Computed values

Task: estimate the SevenNet-l3i5 (machine-learned potential) result for hcp zinc in P63/mmc, No. 194 ((11-20) biaxial strain, ε = +1.5%).
Answer: strain energy 1.674 meV atom⁻¹ and average in-plane normal stress (+ tensile, − compressive) 1.150 GPa

Task: estimate the PET-OMat-S+D3(BJ) (machine-learned potential) result for BAl3As4 in Amm2, No. 38 ((100) biaxial strain, ε = +3%).
Answer: strain energy 19.94 meV atom⁻¹ and average in-plane normal stress (+ tensile, − compressive) 5.015 GPa

Q: What does MACE-MPA-0 (machine-learned potential) give for SiGe in R3m, No. 160 (-3% (11-20) biaxial strain, out-of-plane dimension fixed)?
A: The strain energy is 25.52 meV atom⁻¹ and the average in-plane normal stress (+ tensile, − compressive) is -6.756 GPa.

Task: estimate the MACE-MPA-0 (machine-learned potential) result for Cu4YLi in F-43m, No. 216 (uniaxial strain ε = -1.5% along [110]).
Answer: strain energy 0.965 meV atom⁻¹ and uniaxial tensile stress (negative in compression) -1.346 GPa

Q: What does r2SCAN+D3(BJ) give for inverse perovskite SnCa3O ([001]–[110] shear strain: +1.2%)?
A: The strain energy is 0.571 meV atom⁻¹ and the τ_shear is 0.688 GPa.

Q: What does GFN1-xTB (tight binding) give for CoNi3Si8 in Cmmm (-3% uniaxial strain along [001])?
A: The strain energy is 1.302 meV atom⁻¹ and the uniaxial tensile stress (negative in compression) is -0.562 GPa.

Task: estimate the PET-OMat-S (machine-learned potential) result for CrW4 in R-3m, No. 166 (-3% (11-20) biaxial strain, out-of-plane dimension fixed).
Answer: strain energy 59.93 meV atom⁻¹ and average in-plane normal stress (+ tensile, − compressive) -22.64 GPa

Q: What does MEAM (force field) give for FeMn in P4/mmm, No. 123 (-4.5% (100) biaxial strain, out-of-plane dimension fixed)?
A: The strain energy is 61.24 meV atom⁻¹ and the average in-plane normal stress (+ tensile, − compressive) is -20.25 GPa.

Task: estimate the DFT (LDA) result for SnSiO4 in Pc (+2% biaxial strain in the (001) plane).
Answer: strain energy 1.818 meV atom⁻¹ and average in-plane normal stress (+ tensile, − compressive) 1.258 GPa

Q: What does MACE-MPA-0 (machine-learned potential) give for Cs2KInI6 in Fm-3m (-2.4% biaxial strain in the (001) plane)?
A: The strain energy is 4.799 meV atom⁻¹ and the average in-plane normal stress (+ tensile, − compressive) is -0.676 GPa.

Q: What does DFT (PBE) give for titanium orthosilicate (TiSiO4) in Cmmm, No. 65 (uniaxial strain ε = -1.5% along [100])?
A: The strain energy is 2.884 meV atom⁻¹ and the uniaxial tensile stress (negative in compression) is -6.285 GPa.

Task: estimate the MACE-MPA-0 (machine-learned potential) result for Ge3Si3N8 in P31c (+3% biaxial strain in the (0001) plane, other dimensions held).
Answer: strain energy 26.55 meV atom⁻¹ and average in-plane normal stress (+ tensile, − compressive) 11.38 GPa

Task: estimate the DFT (PBE) result for Cd2SeSO8 in Pm, No. 6 ((001) biaxial strain, ε = +2%).
Answer: strain energy 2.772 meV atom⁻¹ and average in-plane normal stress (+ tensile, − compressive) 1.832 GPa

Task: estimate the DFT (PBEsol) result for In2Ga2As3Sb in Cm (-3% biaxial strain in the (001) plane).
Answer: strain energy 15.33 meV atom⁻¹ and average in-plane normal stress (+ tensile, − compressive) -3.004 GPa

Q: What does MACE-MPA-0 (machine-learned potential) give for HgMnS2 in Cm (-2.4% biaxial strain in the (001) plane, other dimensions held) (remark: doubtful)?
A: The strain energy is 9.120 meV atom⁻¹ and the average in-plane normal stress (+ tensile, − compressive) is -2.533 GPa.

Task: estimate the PET-OMat-S (machine-learned potential) result for Ru7Nb4Ta3 in P4mm, No. 99 ((001) biaxial strain, ε = +2.25%).
Answer: strain energy 12.36 meV atom⁻¹ and average in-plane normal stress (+ tensile, − compressive) 5.366 GPa